First-principles data

Q: What does GGA-PBEsol give for the (11-20) surface of YAlN2 (P3m1) (3.4 Å film)?
A: The E_vac − E_VBM is 3.79 eV.

Task: estimate the PBEsol0 result for cubic strontium titanium trioxide (Pm3̄m, #221).
Answer: calculated widest DOS gap near the Fermi level EF 3.953 eV and calculated energy separation between the highest filled and lowest empty states 3.953 eV
In the lab, SrTiO3 (Pm-3m) shows a band gap of 3.2 eV (cubic perovskite).